r2SCAN with HSE06 band edges predicts that F on O's site in B-Ta2O5 (C2/c) (site 8f at 0.11 0.45 0.97, in the growth that favours it most) (remark: further charges may be stable) has a formation energy with Fermi level in mid gap of -1.33 eV.
r2SCAN+rVV10 with HSE06 band edges gives silicon incorporated on the arsenic sublattice (Si_As) in indium monoarsenide (under the most favorable growth conditions for the defect) a formation energy with Fermi level in mid gap of 1.08 eV.
r2SCAN+rVV10 with HSE06 band edges gives a sulfur antisite on the cadmium site (S_Cd) in cadmium(II) sulfide (P6₃mc, hexagonal) (growth environment in which the defect forms most readily, lattice site 2b (1/3, 2/3, 0.17)) a formation energy with Fermi level in mid gap of 2.11 eV.
r2SCAN with HSE06 band edges gives arsenic incorporated on the selenium sublattice (As_Se) in BaB₂Se₆ (Cmce, orthorhombic) (Wyckoff position 16g (0.21, 0.19, 0.59), chemical potential limit giving the lowest defect formation energy) a formation energy with Fermi level in mid gap of 1.20 eV.